DFT results

Formula  Symmetry  Case  Functional  Remark  Result
substrate-free HfO2 film 3 cation layers thick, cut parallel to the (-111) plane of the monoclinic P21/c crystal  -  no adsorbates  r2SCAN+rVV10  the same calculation in HSE06 missed its lab check; the k-mesh can miss a band edge  E_vac − E_VBM(bulk) averaged over both surfaces 7.27 eV
amorphous InGaZnO4 of low density (5.24 g/cm³)  -  O atom (bonded to 1 In, 1 Ga and 1 Zn; 3.68 Å from the defect) at interstitial H (charge -1; as H on metal; nearest metals In at 1.8 Å, Zn at 2.7 Å, Zn at 2.7 Å, Ga at 2.9 Å and Ga at 3.3 Å)  HSE06 on r2SCAN geometries  such values missed their lab check; a learned potential made the glass; usually not the lowest form at this charge  C_Q(¹⁷O) 5.75 MHz
AlN  No. 216  slip by 1/6[11-2] on (111), glide-set slip next to an existing ISF, twinning path  PBEsol on r2SCAN geometries  not checked against measurements  unstable stacking fault energy γ_usf relative to the perfect crystal, relaxed only along the fault normal 2103 mJ/m²; generalised planar fault energy at full slip, measured from the fault-free crystal, with relaxation restricted to the normal direction -156 mJ/m²
amorphous In2O3  -  O atom (neighbours In at 2.11 Å (which has 5 O), In at 2.22 Å (6 O), In at 2.23 Å (6 O), In at 2.26 Å (6 O)), defect-free, quenched sample 1, 1 eV broadening, energy scale calibrated to ZnO's measured peak  LAK with a full core hole on r2SCAN geometries  such values missed their lab check; a learned potential made the glass  E_onset (O K-edge, σ = 0.25 Mb) 531.38 eV; centre of gravity of the oxygen K-edge X-ray absorption spectrum over 528–548 eV 538.32 eV; O K-edge XAS peak position (1st of 3 peaks) 533.0 eV; photon energy of O K-edge absorption peak 2 of 3 535.5 eV; energy of the 3rd of 3 absorption maxima at the oxygen K edge 537.2 eV
a free-standing (011) film of 8 cation layers cut from polar orthorhombic (Pca21) ZrO2  -  polar axis c, with 5 H2O taken up on each face per 38 Å² cell  PBEsol on r2SCAN+rVV10 geometries  not checked against measurements; some molecules are loosely bound and turn easily; sensitive to the arrangement of H  vacuum level offset ΔE_vac (positive polar face minus negative polar face) -1.89 eV
gas-phase dissociative ionization e⁻ + 2-C4F6 → CF3CCCF2 + F⁺ + 2 e⁻  -  parent molecule: hexafluoro-2-butyne  PBE0-D3(BJ)//ωB97X-D3(BJ)  -  0 K thermochemical threshold energy 22.08 eV
H-covered 4H-SiC(0001)  -  neutral N atom on Si's site, 0.98 nm² cell  r2SCAN+rVV10  this method missed its lab check; includes a rearrangement of the surface; the dopant has lost some of that site's bonds  segregation energy from the fifth atomic layer to the top atomic layer (negative if favourable) -2.03 eV; segregation energy from the fifth atomic layer to the third atomic layer (negative if favourable) -0.28 eV
the gas-phase dissociation WF5Cl → WF4Cl + F  -  -  ωB97M-V//ωB97X-D3(BJ)  not checked against measurements  0 K bond dissociation energy 4.53 eV